formula & symmetry & case & theory & result \\
\hline
Sc4CdPb & P-6m2 & +3% uniaxial strain along [1-100] & MS2 & density of electronic states g(E) within roughly 0.2 eV on either side of the Fermi level 1.238 states/eV per atom \\
NbPdSe6Ta & Cm & biaxial ε_∥ = +0.75%, (001) plane & r2SCAN+rVV10 & calculated bandgap 0.0 eV \\